{"compound": "antiferrodistortive strontium titanate", "system": "Pt atom occupying a Ti lattice site, charge -1, spin 1/2, about C1 symmetry, nucleus: Pt with 6 O at 2.00 to 2.17 Å, part of the defect and with the most spin", "method": "DFT-HSE06", "remark": "transition-metal guests' couplings missed their lab check; some of the distortion may be the host's own; the orbital term is left out, and may be large", "¹⁹⁵Pt dipolar hyperfine constant A_dip (A_∥ = A_iso + 2A_dip) [MHz]": 251}
{"compound": "amorphous GaZnO_x (Ga/Zn = 1/5)", "system": "O atom (bonded to 2 Ga and 1 Zn; 3.10 Å from the defect) at interstitial H (charge -1; as H on metal; nearest metals Zn at 1.6 Å, Zn at 1.8 Å, Zn at 3.1 Å, Zn at 3.2 Å and Ga at 3.3 Å)", "method": "HSE06 on r2SCAN geometries", "remark": "such values missed their lab check; a learned potential made the glass; usually not the lowest form at this charge", "electric quadrupole coupling constant C_Q of the O-17 nucleus [MHz]": 3.75}
{"compound": "cubic yttrium oxide", "system": "Al atom occupying an Y lattice site complexed with a vacant O site, charge -1, spin 1/2, on the Y site with 6 O at a mean 2.28 Å, about C1 symmetry, nucleus: O with 4 Y at 2.25 to 2.31 Å, 4.16 Å from the atom with the most spin", "method": "DFT-HSE06", "local p-channel spin population (PAW-sphere projection) [electrons]": 0.006}
{"compound": "hydroxylated α-Al2O3(0001), with 15.3 bridging OH per nm²", "system": "reaction W(CO)6 → W(CO)5* + CO (neutral ligand's displacement), 1.37 nm² cell", "method": "r2SCAN+rVV10", "ZPE contribution to the surface reaction barrier E_a, referenced to the adsorbed reactant [eV]": -0.05, "zero-point energy correction to the transition-state energy relative to the separated reactants [eV]": -0.03, "ZPE shift of the initial-state adsorption energy (before reaction) [eV]": 0.02, "ZPE(separated products) − ZPE(separated reactants) [eV]": -0.06}